formula  space group  case  functional  surface energy [J/m²]
orthorhombic PdSi (010)  -  film 6.9 angstroms in thickness  DFT-PBE  1.31
rutile GeO₂ (100)  P4₂/mnm, tetragonal  film 8.9 angstroms in thickness  DFT-PBEsol  1.05